DFT results

crystal; theory; remark; further energy gain over its best ordinary site (at a site where it displaces an atom of the sheet, at coarser settings) [eV]
one P atom on free-standing pristine monolayer 1H-MoS2; r2SCAN+rVV10; not checked against measurements; 1.35